Calculations on a Ru_C center in 3C-silicon carbide (space group F-43m) (electrically neutral, 1x10^20 defects/cc) with PBEsol (partly with r2SCAN force constants) + T-matrix and Boltzmann transport (remark: the same calculation in r2SCAN missed its lab check; from a small supercell, whose images affect the defect strongly) yield an average phonon-defect scattering rate at 2 THz of 3.0 ns⁻¹, an average phonon-defect scattering rate at 3 THz of 780 ns⁻¹, an average phonon-defect scattering rate at 4 THz of 31 ns⁻¹, an average phonon-defect scattering rate at 6 THz of 46 ns⁻¹, an average phonon-defect scattering rate at 8 THz of 140 ns⁻¹ and an average phonon-defect scattering rate at 12 THz of 120 ns⁻¹.